First-principles data

- O vacancy with added OH near the interface of nitrided SiO2 on the polar faces of 4H-SiC, 0.9 Å into the amorphous SiO2 from interface 1, the Si face, (0001), of 4H-SiC against nitrided SiO2: r²SCAN (remark: one site in one model; shallow levels aren't counted; a lower structure may be missing) charge state stable throughout the bandgap of 4H-SiC 1 e